Calculated properties

formula & system & method & minimum Si-Ru distance from the solute [Å] & QTAIM charge of the Si solute [e] & Voronoi volume V_V of solute Si [Å^3] \\
\hline
Si-doped (11-22)[1-100] symmetric tilt GB in hcp Ru & site of lowest segregation energy, one solute atom per 0.95 nm² & r²SCAN & 2.49 & 0.38 & 13.7 \\